amorphous InGaZnO4, In atom (bonded to 5 O and 1 H; to 6 O without the defect; 2.06 Å from the defect) (the higher in coupling of 2 such) at an O vacancy holding two H (charge 0; as two H on metals; the missing O was bonded to 3 In and 1 Ga; nearest metals Ga at 1.7 Å, In at 2.1 Å, In at 2.3 Å, In at 2.6 Å and Zn at 3.4 Å); LAK on r2SCAN geometries (remark: such values missed their lab check, which had only other elements; a learned potential made the glass; the sign means little, as η is near 1); quadrupole coupling constant C_Q of ¹¹⁵In 107 MHz